Simulation summary

Sn0.09375Ge0.90625/Ge0.75Si0.25 heterostructure, pseudomorphic on Ge(110) by HSE06+SOC -> CBO (Ge0.75Si0.25 − Sn0.09375Ge0.90625) 0.115 eV, VBO (Sn0.09375Ge0.90625 − Ge0.75Si0.25) 0.371 eV, calculated Eg(Ge0.90625Sn0.09375) 0.364 eV, calculated Eg(Si0.25Ge0.75) 0.850 eV
triclinic CaGe2O5(100) on a trigonal ZrS2(0001) substrate by r2SCAN+rVV10 -> ideal work of separation (W_sep) 0.44 J m⁻², minimum atom–atom distance between film and substrate 2.14 Å, interfacial dipole -0.49 eV